DFT results

Q: What does LAK on r²SCAN geometries give for an O atom (bonded to 3 In and 1 Zn; 3.38 Å from the defect) at an O vacancy (charge 0; the missing O was bonded to 2 Ga and 1 Zn; nearest metals Ga at 1.5 Å, Ga at 1.6 Å, Zn at 1.9 Å, Zn at 3.1 Å and Ga at 3.7 Å) in InGaZnO4 (amorphous, low density, 5.24 g/cm³) (remark: such values missed their lab check; a learned potential made the glass; the sign means little, as η is near 1)?
A: The ¹⁷O QCC (C_Q) is -2.30 MHz.